Calculated properties

Formula & Case & Functional & Remark & Result \\
\hline
P-precovered Ru(0001) (5.9 P per nm²) with adsorbed Ru(PF$_{3}$) & 1.02 nm² cell & optB88-vdW//rev-vdW-DF2 & the same calculation in rev-vdW-DF2 missed its lab check on clean surfaces; the surface itself rearranges & reaction energy to form it from solid ruthenium and gaseous HF, PH$_{3}$ and H$_{2}$ -2.79 eV \\
interstitial O in loosely packed, low-density amorphous InGaZnO$_{4}$ (5.24 g/cm³) & at a site where it rests at charge 0 as a peroxide ion, with O bonded to Zn at 1.96 Å, Zn at 2.10 Å, In at 2.23 Å, and O bonded to Zn at 2.01 Å, In at 2.32 Å, Fermi level at the conduction band minimum, against ½O2 & HISS & a learned potential made the glass; not checked against measurements, and a related check on crystals missed; a single hole may be bound too weakly; one site in one model & defect formation energy, q = -1 -0.24 eV \\
CH2CH(CH)O adsorbed on Mo(111) & - & optB88-vdW//rev-vdW-DF2 & the same calculation in rev-vdW-DF2 missed its lab check & E$_{form}$ (ref. CH$_{4}$(g), H$_{2}$O(g), H$_{2}$(g)) 1.89 eV \\